First-principles data

At the transition-state theory on r2SCAN+rVV10 level, the etch step (*Si)3SiH + CF2(g) → (*Si)2SiH-CF2-*Si (CF2 inserting into the Si-Si back bond) on mono-H-terminated Si(111), one H per top-layer Si (1.15 nm² slab cell) (remark: this method missed its lab check on barriers) shows a log10 of the rate of crossing the barrier in s⁻¹ (from the gas at 1 Torr, per free site, 25 °C) of -5.9, a log10 of the rate of crossing the barrier in s⁻¹ (from the gas at 1 Torr, per free site, 250 °C) of -3.0, a log10 of the rate of crossing the barrier in s⁻¹ (from the gas at 1 Torr, per free site, 600 °C) of -1.3 and a log10 of the rate constant of crossing the barrier in s⁻¹ (from the adsorbed state, 25 °C) of 2.4.

At the transition-state theory on r2SCAN+rVV10 level, the reaction O-Hf(OMe)3* + H2S → O-Hf(OMe)2(SH)* + MeOH (co-reactant's ligand exchange; following O-H* + Hf(OMe)4 → O-Hf(OMe)3* + MeOH; the grafted Hf is bonded to one O and one OH of the surface) on low-cristobalite SiO₂(101) with 4.9 single silanol groups per square nanometre (in-plane supercell area 1.63 nm²) (remark: this method missed its lab check on barriers; the products lie above the transition state) shows a log10 of the rate of crossing the barrier in s⁻¹ (from the gas at 1 Torr, per free site, 200 °C) of 4.5, a log10 of the rate of crossing the barrier in s⁻¹ (from the gas at 1 Torr, per free site, 300 °C) of 4.1, a log10 of the rate of crossing the barrier in s⁻¹ (from the gas at 1 Torr, per free site, 400 °C) of 3.8, a log10 of the rate constant of crossing the barrier in s⁻¹ (from the adsorbed state, 100 °C) of 9.5, a log10 of the rate constant of crossing the barrier in s⁻¹ (from the adsorbed state, 200 °C) of 9.9 and a log10 of the rate constant of crossing the barrier in s⁻¹ (from the adsorbed state, 300 °C) of 10.2.

At the transition-state theory on rev-vdW-DF2//r2SCAN+rVV10 level, the reaction Si-H* + GaMe3 → Si-GaMe2* + CH4 (ligand exchange on a hydrogen-ended surface) on H-terminated Si₀.₅Ge₀.₅(100)-(2×1) with one H per dimer atom (in-plane supercell area 1.22 nm²) (remark: not checked against measurements; one random arrangement of the alloy) shows a log10 of the rate of crossing the barrier in s⁻¹ (from the gas at 1 Torr, per free site, 100 °C) of -8.6, a log10 of the rate of crossing the barrier in s⁻¹ (from the gas at 1 Torr, per free site, 200 °C) of -6.8, a log10 of the rate of crossing the barrier in s⁻¹ (from the gas at 1 Torr, per free site, 300 °C) of -5.6, a log10 of the rate of crossing the barrier in s⁻¹ (from the gas at 1 Torr, per free site, 400 °C) of -4.7, a log10 of the rate constant of crossing the barrier in s⁻¹ (from the adsorbed state, 100 °C) of -1.3 and a log10 of the rate constant of crossing the barrier in s⁻¹ (from the adsorbed state, 200 °C) of 1.6.